DFT results

G₀W₀@HSE06 run on La₂CuFeO₆ (R-3), start: HSE06 finished: G0W0 quasiparticle band gap with an HSE06 starting point = 1.85 eV, minimum direct quasiparticle gap within a single spin channel (G_0W_0, HSE06 starting point) = 2.26 eV, exchange splitting of the conduction band minimum from G0W0 on top of HSE06 = 1.70 eV, valence band edge spin splitting (HSE06+G0W0) = 0.73 eV
G₀W₀@HSE06 run on Na₃InSnVO₆ (C2), start: HSE06 finished: G0W0 quasiparticle band gap with an HSE06 starting point = 1.93 eV, minimum direct quasiparticle gap within a single spin channel (G_0W_0, HSE06 starting point) = 2.04 eV, exchange splitting of the conduction band minimum from G0W0 on top of HSE06 = 0.00 eV, valence band edge spin splitting (HSE06+G0W0) = 0.00 eV
G₀W₀@HSE06 run on CuSnO₃ (P-1), start: HSE06 finished: G0W0 quasiparticle band gap with an HSE06 starting point = 3.98 eV, minimum direct quasiparticle gap within a single spin channel (G_0W_0, HSE06 starting point) = 4.09 eV, exchange splitting of the conduction band minimum from G0W0 on top of HSE06 = 0.00 eV, valence band edge spin splitting (HSE06+G0W0) = 0.00 eV
G₀W₀@HSE06 run on CuHgO₂ (C2/m), start: HSE06 finished: G0W0 quasiparticle band gap with an HSE06 starting point = 2.68 eV, minimum direct quasiparticle gap within a single spin channel (G_0W_0, HSE06 starting point) = 2.71 eV, exchange splitting of the conduction band minimum from G0W0 on top of HSE06 = 0.00 eV, valence band edge spin splitting (HSE06+G0W0) = 0.00 eV
G₀W₀@HSE06 run on Cu₃Mn₂SbO₆ (C2/m), start: HSE06 finished: G0W0 quasiparticle band gap with an HSE06 starting point = 2.66 eV, minimum direct quasiparticle gap within a single spin channel (G_0W_0, HSE06 starting point) = 2.68 eV, exchange splitting of the conduction band minimum from G0W0 on top of HSE06 = 0.00 eV, valence band edge spin splitting (HSE06+G0W0) = 0.00 eV
G₀W₀@HSE06 run on Li₄NbO₅ (P-1), start: HSE06 finished: G0W0 quasiparticle band gap with an HSE06 starting point = 3.08 eV, minimum direct quasiparticle gap within a single spin channel (G_0W_0, HSE06 starting point) = 3.19 eV, exchange splitting of the conduction band minimum from G0W0 on top of HSE06 = 3.67 eV, valence band edge spin splitting (HSE06+G0W0) = 0.21 eV
G₀W₀@HSE06 run on MgFeHfVO₆ (R3), start: HSE06 finished: G0W0 quasiparticle band gap with an HSE06 starting point = 2.80 eV, minimum direct quasiparticle gap within a single spin channel (G_0W_0, HSE06 starting point) = 2.91 eV, exchange splitting of the conduction band minimum from G0W0 on top of HSE06 = 1.81 eV, valence band edge spin splitting (HSE06+G0W0) = 1.74 eV
G₀W₀@HSE06 run on Fe₂GaVO₆ (R3), start: HSE06 finished: G0W0 quasiparticle band gap with an HSE06 starting point = 2.23 eV, minimum direct quasiparticle gap within a single spin channel (G_0W_0, HSE06 starting point) = 2.30 eV, exchange splitting of the conduction band minimum from G0W0 on top of HSE06 = 1.78 eV, valence band edge spin splitting (HSE06+G0W0) = 1.77 eV